DFT results

PBEsol on HSE06 geometries predicts that a silver dopant on an aluminum site in wurtzite aluminium nitride (charge 0, spin 1, about C1 symmetry, nucleus: Al with 4 N at 1.88 to 1.90 Å, 4.6 Å from the atom with the most spin) has a quadrupole coupling eQVzz/h of ²⁷Al of 3.34 MHz and a net spin on the atom (in its Voronoi cell) of 0.002 electrons.

GGA-PBEsol gives bulk diffusion of Ru in fcc Ir (remark: the same calculation in r2SCAN missed its lab check; not relaxed in its magnetic state) an energy of the pair of substitutional Ru and a vacancy on Ir sites above the most stable state of Ru there of 1.90 eV.

PW6B95-D3(BJ)//ωB97X-D3(BJ) gives a ligand-exchange intermediate for TaH(CH3)3Cl(g) + BH3(g) → TaH2(CH3)3(g) + BH2Cl(g) (singlet, with both the old and the new bonds) (remark: not checked against measurements) an enthalpy at 298 K relative to the separated reactants of -97.9 kJ/mol.

r²SCAN with HSE06 band edges gives interstitial palladium in ordered Hf0.5Zr0.5O2 in P-1 (an ordered alloy, in the growth that favours it most, with chemical potentials relative to the elements of 0 eV for Pd) (remark: a lower state may be missing; the defect may not keep this charge in a larger cell; not checked against measurements) a formation energy with Fermi level at valence band top (charge -4) of 24.52 eV.

ωB97M-V//ωB97X-D3(BJ) predicts that the gas-phase dissociation YCl2(OtBu) → YCl(OtBu) + Cl (remark: not checked against measurements) has a bond dissociation energy at 0 K of 5.37 eV.

HSE06 ΔSCF on r²SCAN+rVV10 geometries gives an O atom (in CH3O3Zn; bonded to O and Zn; accepting an H bond from O) of the adsorbed product of the step O-ZnMe* + O3 → O-Zn(OOOMe)* (earlier: ZnMe2 binds at O-H and loses Me as CH4) on α-cristobalite SiO2(101) with 4.9 single silanols per nm² (coverage 0.61 per nm²) (remark: not checked against measurements; the product may have lower forms; less sure, as electrons probably drifted into a level that the hole pulls down) a core-level O 1s binding-energy shift (relative to O bonded to O in gaseous O3) of -3.71 eV.

r²SCAN+rVV10 predicts that the reaction Si3H8(g) → SiH(SiH3)2* + H* (dissociative adsorption) at two neighbouring atoms of a step's edge (bare Si and bare Si) on stepped Si(001)-(2×1) with nonrebonded SB steps, H-terminated except at the reaction site (4.73 nm² cell) (remark: not checked against measurements) has an adsorption energy before reaction (negative if bound) of -0.46 eV and a reaction energy (from the separated reactants to the product) of -2.48 eV.

r²SCAN+rVV10 predicts that the reaction O-H* + Ga2Cl6 → O-Ga2Cl5* + HCl (first ligand exchange) on hydroxylated (0001) surface of α-Al2O3 with a bridging OH density of 15.3 nm⁻² (1.37 nm² cell) (remark: a bond of the adsorbed molecule has already changed) has a zero-point correction to the adsorption energy before reaction of 0.02 eV.

r²SCAN predicts that Ru substituting for Si at the coincidence interface of C54 TiSi2(001) with Ru(0001) (one solute atom per 0.79 nm², matched at 1:3 surface cells, rotated by 29.9°, Ru strained by 2% and 1.4%, with a the shortest axis and c the longest) (remark: not checked against measurements; an idealized interface, with no sites tried inside the Ru; the conductor would break within itself first) has a free-surface segregation energy from a substitutional site in bulk TiSi2 (negative if bound) (solute on the TiSi2 fracture surface) of -1.97 eV.

r²SCAN predicts that an O atom (bonded to 2 Ga and 2 Zn; 2.97 Å from the defect) at an O vacancy holding one H (charge +1; as H on metal; the missing O was bonded to 2 Ga and 2 Zn; nearest metals Zn at 1.8 Å, Ga at 1.9 Å, Ga at 2.4 Å, Zn at 2.4 Å and Ga at 3.5 Å) in amorphous In-Ga-Zn oxide (In:Ga:Zn = 1:3:6) (remark: such values missed their lab check; a learned potential made the glass) has a quadrupole coupling C_Q of ¹⁷O of -2.27 MHz and a field-gradient asymmetry η of 0.39.

HSE predicts that interstitial Ag in rhombohedral LaAlO3 in R-3c (remark: the guest may have taken a host atom's site) has a distance from the Ag atom to its nearest neighbour, O (charge -1) of 2.26 Å.

ωB97M-V/C-PCM//B3LYP-D4 predicts that Zn–O bond scission in Zn(OH)(H2O)2–OZn(OH)(H2O)2 by the HF2⁻ ion in water (cluster model of In-, Ga-, Zn- or Sn-based oxides like IGZO or ITO) (3 further explicit waters, etchant at 1 mol/L, a path on which the metal first binds the new group) (remark: this method missed its lab check; includes the metal's uptake of water; the metal may hold too few waters; forms with a further bridge, which can be much lower, were left out) has a Gibbs energy of the first intermediate relative to the separated reactants (with the bond whole and a new group other than water on the metal, 25 °C) of -42.0 kJ/mol, a Gibbs energy of the second transition state relative to the separated reactants (Zn-F forms, 25 °C) of -19.0 kJ/mol, a Gibbs energy of the second intermediate relative to the separated reactants (with the bond whole and a new group other than water on the metal, 25 °C) of -46.5 kJ/mol and a Gibbs energy of the third transition state relative to the separated reactants (Zn-O forms and Zn-O breaks, 25 °C) of -6.4 kJ/mol.

HSE06 on r²SCAN geometries gives an O atom (bonded to 2 In and 1 Ga; 2.89 Å from the defect) at an O vacancy (charge +2; the missing O was bonded to 1 In and 2 Ga; nearest metals Ga at 2.0 Å, In at 2.6 Å, Zn at 2.8 Å, Ga at 2.8 Å and Ga at 3.2 Å) in amorphous InGaZnO4 of low density (5.24 g/cm³) (remark: such values missed their lab check; a learned potential made the glass; includes a lasting rearrangement of the glass) a quadrupole coupling C_Q of ¹⁷O of 5.34 MHz.

HSE06-D3(BJ) on r²SCAN+rVV10 geometries predicts that a bilayer of PtSSe (S-Pt-Se from the bottom) on GaS in AbbA AbC stacking (sites lettered from the bottom, anions in capitals, strained to a common lattice) (remark: not checked against measurements) has an electrostatic potential step (vacuum above minus below) of 732.3 mV.

transition-state theory on RPBE with r²SCAN+rVV10's prefactor gives Fe_1 on clean TiC(100) (remark: the same calculation in r2SCAN+rVV10 missed its lab check on barriers) a rate per path of hopping in the easiest direction (25 °C) of 3.1e+08 s⁻¹, a rate per path of hopping in the easiest direction (100 °C) of 2.2e+09 s⁻¹, a rate per path of hopping in the easiest direction (250 °C) of 2e+10 s⁻¹ and a rate per path of hopping in the easiest direction (400 °C) of 7e+10 s⁻¹.

harmonic transition-state theory on optB88-vdW//rev-vdW-DF2 predicts that the reaction Ru(cyclo[CCHCHCHCHCH])(chd)* → Ru(chd)* + cyclo[CCHCHCHCHCH]* on Ru(0001) (chd: 1,3-cyclohexadiene) (remark: the same calculation in rev-vdW-DF2 missed its lab check on barriers; an adsorbate's ring lies on the surface, and has nearly left its metal) has a log10 of the forward rate constant in s⁻¹ (200 °C) of 7.5, a log10 of the forward rate constant in s⁻¹ (300 °C) of 8.5 and a log10 of the forward rate constant in s⁻¹ (400 °C) of 9.2.